HSE06 run on Hf substitution at Mo paired with a neighbouring H adatom, free-standing 2D 2H-MoS₂ (remark: the same atoms are lower as another defect; such sites, shapes and spins missed their lab check) finished: distance from the Hf atom to its nearest neighbour, S (charge 0) = 2.48 Å, Bader charge of the Hf atom (charge 0) = 1.98 e, distance from the H atom to its nearest neighbour, S (charge 0) = 1.35 Å, height of the H atom above the sheet's outer atomic plane (charge 0) = 1.27 Å, Bader charge of the H atom (charge 0) = 0.08 e, net spin moment (charge -1) = 0.0 μB